Calculated properties

## V3WB8 [P6/mmm]
r²SCAN results
atomic volume: 8.0 Å³/atom

## Sr3Al2Sn2 [Immm], (100) slab, film thickness 4.5 Å
HSE results
calculated band gap: 0.00 eV